Simulation summary

## monoclinic Sr$_2$AuP (No. 11)
G0W0 from r2SCAN (with r2SCAN's spin-orbit coupling added) results
computed least direct gap by G0W0 with spin-orbit coupling: 1.39 eV
computed excess of the least direct gap over the band gap by G0W0 with spin-orbit coupling: 0.00 eV

## rhombohedral Ga$_7$Te$_{10}$ (No. 155)
G0W0 from r2SCAN (with r2SCAN's spin-orbit coupling added) results
computed least direct gap by G0W0 with spin-orbit coupling: 1.80 eV
computed excess of the least direct gap over the band gap by G0W0 with spin-orbit coupling: 0.07 eV

## trigonal MgZn$_2$P$_2$ (No. 164)
G0W0 from r2SCAN (with r2SCAN's spin-orbit coupling added) results
computed least direct gap by G0W0 with spin-orbit coupling: 2.22 eV
computed excess of the least direct gap over the band gap by G0W0 with spin-orbit coupling: 0.84 eV

## K2B4O5(OH)4·H2O (P-1)
G0W0 from r2SCAN results
computed least direct gap by G0W0 with spin-orbit coupling: 8.98 eV
computed excess of the least direct gap over the band gap by G0W0 with spin-orbit coupling: 0.05 eV

## tetragonal Zr$_2$TiO$_6$ (No. 136)
G0W0 from r2SCAN (with r2SCAN's spin-orbit coupling added) results
computed least direct gap by G0W0 with spin-orbit coupling: 4.53 eV
computed excess of the least direct gap over the band gap by G0W0 with spin-orbit coupling: 0.06 eV

## monoclinic KLaSiS$_4$ (No. 4)
G0W0 from r2SCAN (with r2SCAN's spin-orbit coupling added) results
computed least direct gap by G0W0 with spin-orbit coupling: 4.64 eV
computed excess of the least direct gap over the band gap by G0W0 with spin-orbit coupling: 0.05 eV

## monoclinic Sr$_2$ZnWO$_6$
G0W0 from r2SCAN (with r2SCAN's spin-orbit coupling added) results
computed least direct gap by G0W0 with spin-orbit coupling: 5.01 eV
computed excess of the least direct gap over the band gap by G0W0 with spin-orbit coupling: 0.10 eV

## tetragonal MgCdZn$_2$S$_4$ (No. 82)
G0W0 from r2SCAN (with r2SCAN's spin-orbit coupling added) results
computed least direct gap by G0W0 with spin-orbit coupling: 3.70 eV
computed excess of the least direct gap over the band gap by G0W0 with spin-orbit coupling: 0.00 eV

## Ba3Lu2O6 (Cmce)
G0W0 from r2SCAN (with r2SCAN's spin-orbit coupling added) results
computed least direct gap by G0W0 with spin-orbit coupling: 4.07 eV
computed excess of the least direct gap over the band gap by G0W0 with spin-orbit coupling: 0.00 eV

## trigonal Mg$_2$ZnAs$_2$ (No. 156)
G0W0 from r2SCAN (with r2SCAN's spin-orbit coupling added) results
computed least direct gap by G0W0 with spin-orbit coupling: 1.60 eV
computed excess of the least direct gap over the band gap by G0W0 with spin-orbit coupling: 0.26 eV

## bowieite (Rh$_2$S$_3$)
G0W0 from r2SCAN (with r2SCAN's spin-orbit coupling added) results
computed least direct gap by G0W0 with spin-orbit coupling: 1.00 eV
computed excess of the least direct gap over the band gap by G0W0 with spin-orbit coupling: 0.00 eV

## LiBiGe3Te5 (R3m)
G0W0 from r2SCAN (with r2SCAN's spin-orbit coupling added) results
computed least direct gap by G0W0 with spin-orbit coupling: 0.68 eV
computed excess of the least direct gap over the band gap by G0W0 with spin-orbit coupling: 0.15 eV

## MgCN2 (R-3m)
G0W0 from r2SCAN results
computed least direct gap by G0W0 with spin-orbit coupling: 7.23 eV
computed excess of the least direct gap over the band gap by G0W0 with spin-orbit coupling: 0.50 eV

## monoclinic ZrSnO$_4$ (No. 13)
G0W0 from r2SCAN (with r2SCAN's spin-orbit coupling added) results
computed least direct gap by G0W0 with spin-orbit coupling: 5.80 eV
computed excess of the least direct gap over the band gap by G0W0 with spin-orbit coupling: 0.09 eV

## rhombohedral ordered Hg$_{0.2}$Cd$_{0.8}$Te (No. 160)
G0W0 from r2SCAN (with r2SCAN's spin-orbit coupling added) results
computed least direct gap by G0W0 with spin-orbit coupling: 0.86 eV
computed excess of the least direct gap over the band gap by G0W0 with spin-orbit coupling: 0.00 eV

## orthorhombic ZnInAlO$_4$ (No. 63)
G0W0 from r2SCAN (with r2SCAN's spin-orbit coupling added) results
computed least direct gap by G0W0 with spin-orbit coupling: 4.22 eV
computed excess of the least direct gap over the band gap by G0W0 with spin-orbit coupling: 0.18 eV

## CdGa6Te10 (C2)
G0W0 from r2SCAN (with r2SCAN's spin-orbit coupling added) results
computed least direct gap by G0W0 with spin-orbit coupling: 1.53 eV
computed excess of the least direct gap over the band gap by G0W0 with spin-orbit coupling: 0.00 eV

## BiScO3 (R3c)
G0W0 from r2SCAN (with r2SCAN's spin-orbit coupling added) results
computed least direct gap by G0W0 with spin-orbit coupling: 4.17 eV
computed excess of the least direct gap over the band gap by G0W0 with spin-orbit coupling: 0.11 eV

## CaSiF6 (R-3)
G0W0 from r2SCAN results
computed least direct gap by G0W0 with spin-orbit coupling: 13.42 eV
computed excess of the least direct gap over the band gap by G0W0 with spin-orbit coupling: 0.14 eV

## tetragonal Sr$_8$Bi$_5$Br (No. 82)
G0W0 from r2SCAN (with r2SCAN's spin-orbit coupling added) results
computed least direct gap by G0W0 with spin-orbit coupling: 0.81 eV
computed excess of the least direct gap over the band gap by G0W0 with spin-orbit coupling: 0.00 eV

## orthorhombic WO$_2$F$_2$ (No. 26)
G0W0 from r2SCAN (with r2SCAN's spin-orbit coupling added) results
computed least direct gap by G0W0 with spin-orbit coupling: 6.01 eV
computed excess of the least direct gap over the band gap by G0W0 with spin-orbit coupling: 1.09 eV

## Cd3Te2S (Fdd2)
G0W0 from r2SCAN (with r2SCAN's spin-orbit coupling added) results
computed least direct gap by G0W0 with spin-orbit coupling: 1.56 eV
computed excess of the least direct gap over the band gap by G0W0 with spin-orbit coupling: 0.00 eV

## Nowotny–Juza LiMgAs
G0W0 from r2SCAN (with r2SCAN's spin-orbit coupling added) results
computed least direct gap by G0W0 with spin-orbit coupling: 3.00 eV
computed excess of the least direct gap over the band gap by G0W0 with spin-orbit coupling: 0.55 eV

## monoclinic Zn$_3$PI$_2$Br (No. 6)
G0W0 from r2SCAN (with r2SCAN's spin-orbit coupling added) results
computed least direct gap by G0W0 with spin-orbit coupling: 3.04 eV
computed excess of the least direct gap over the band gap by G0W0 with spin-orbit coupling: 0.00 eV

## YSc3O6 (P21/m)
G0W0 from r2SCAN (with r2SCAN's spin-orbit coupling added) results
computed least direct gap by G0W0 with spin-orbit coupling: 4.90 eV
computed excess of the least direct gap over the band gap by G0W0 with spin-orbit coupling: 0.00 eV

## CdGa2Se2S2 (C2)
G0W0 from r2SCAN (with r2SCAN's spin-orbit coupling added) results
computed least direct gap by G0W0 with spin-orbit coupling: 3.12 eV
computed excess of the least direct gap over the band gap by G0W0 with spin-orbit coupling: 0.00 eV

## orthorhombic Ca$_3$MgO$_4$ (No. 65)
G0W0 from r2SCAN results
computed least direct gap by G0W0 with spin-orbit coupling: 6.76 eV
computed excess of the least direct gap over the band gap by G0W0 with spin-orbit coupling: 0.00 eV

## monoclinic HfSe$_3$ (No. 11)
G0W0 from r2SCAN (with r2SCAN's spin-orbit coupling added) results
computed least direct gap by G0W0 with spin-orbit coupling: 1.51 eV
computed excess of the least direct gap over the band gap by G0W0 with spin-orbit coupling: 0.41 eV

## cubic Cs$_2$Pb$_2$Se$_3$ (No. 199)
G0W0 from r2SCAN (with r2SCAN's spin-orbit coupling added) results
computed least direct gap by G0W0 with spin-orbit coupling: 1.67 eV
computed excess of the least direct gap over the band gap by G0W0 with spin-orbit coupling: 0.00 eV

## tetragonal Ga$_4$SnSb$_2$Te (No. 82)
G0W0 from r2SCAN (with r2SCAN's spin-orbit coupling added) results
computed least direct gap by G0W0 with spin-orbit coupling: 0.44 eV
computed excess of the least direct gap over the band gap by G0W0 with spin-orbit coupling: 0.00 eV

## rhombohedral InSiSe$_3$ (No. 148)
G0W0 from r2SCAN (with r2SCAN's spin-orbit coupling added) results
computed least direct gap by G0W0 with spin-orbit coupling: 2.19 eV
computed excess of the least direct gap over the band gap by G0W0 with spin-orbit coupling: 0.31 eV

## orthorhombic Bi$_2$TiO$_5$ (No. 36)
G0W0 from r2SCAN (with r2SCAN's spin-orbit coupling added) results
computed least direct gap by G0W0 with spin-orbit coupling: 4.06 eV
computed excess of the least direct gap over the band gap by G0W0 with spin-orbit coupling: 0.00 eV